Compound	Space group	Method	Barrier to sliding [meV/Å²]	Barrier to sliding, at the harder gap if there are two [meV/Å²]
V2Se	No. 129	r2SCAN+rVV10	5.42	5.42
ZrOTe	No. 129	r2SCAN+rVV10	6.40	6.40